Computed values

We ran PBEsol+DMFT on Pb substituting for Ga (site 1 of 3) in FeGa (space group R-3m) (1 in 13) and found that its largest persistent d-electron local moment in the paramagnet is 2.039 μB and its maximum equal-time d-shell moment is 2.437 μB. When Hf3TiPd2 (space group P4mm) is calculated with PBEsol+DMFT, the largest persistent d-electron local moment in the paramagnet is 0.128 μB, the maximum equal-time d-shell moment is 1.647 μB and the quasiparticle mass enhancement 1/Z is 1.058. When CuTaVO6 (space group P1) is calculated with PBEsol+DMFT (remark: not the ground state), the largest persistent d-electron local moment in the paramagnet is 0.811 μB and the maximum equal-time d-shell moment is 1.437 μB. We ran PBEsol+DMFT on a neutral O vacancy (next to 1 Nb and 1 Sc) in Ba3ScNb2O9 (space group P-3m1) (30-atom cell) and found that its largest persistent d-electron local moment in the paramagnet is 0.500 μB and its maximum equal-time d-shell moment is 1.568 μB. When the point defect Cr_Te (3-fold site) in beta-As2Te3 (space group R-3m) (1 out of 21) is calculated with PBEsol+DMFT, the largest persistent d-electron local moment in the paramagnet is 3.762 μB and the maximum equal-time d-shell moment is 3.926 μB. When La2Ni3Si2(001) (space group C2/m) (film 5.9 angstroms in thickness) is calculated with PBEsol+DMFT, the largest persistent d-electron local moment in the paramagnet is 0.067 μB, the maximum equal-time d-shell moment is 0.992 μB and the quasiparticle mass enhancement 1/Z is 1.155. When Co2Ni2InSb (space group P-6m2) is calculated with PBEsol+DMFT (remark: not the ground state), the largest persistent d-electron local moment in the paramagnet is 0.700 μB and the maximum equal-time d-shell moment is 1.527 μB. We ran PBEsol+DMFT on a (100) slab of CaCo2Si2 (roughly 10 Å in thickness, outermost Co sites occupied by Zn) and found that its largest persistent d-electron local moment in the paramagnet is 0.179 μB, its maximum equal-time d-shell moment is 1.353 μB and its quasiparticle mass enhancement 1/Z is 1.216.